Simulation summary

Formula, Symmetry, Method, Result
Cs2Th2S5, Cmce, r²SCAN+rVV10, E above hull 0.0 meV per atom; E_coh per atom 5.38 eV per atom; ρ 5.67 g/cm³; formation enthalpy with spin-orbit coupling -2.088 eV per atom
Mn7B3, P6_3mc, r²SCAN, computed Eg 0.00 eV
HfNi5, P6/mmm, r²SCAN, density of states at the Fermi level 0.78 per eV per atom
Ba7Ru4O15Br2, R-3m, HSE06, computed Eg 0.41 eV